{"compound": "beryllium cadmium zinc sulfide Be3CdZn3S7", "space_group": "R3m", "method": "GGA-PBEsol", "long-wavelength refractive index (mean over directions)": 2.420}
{"compound": "Hf2CB", "space_group": "I41/amd", "system": "constrained to the Hf2CN lattice", "method": "r²SCAN", "density of states within about 0.2 eV of the Fermi level [states/eV per atom]": 0.287}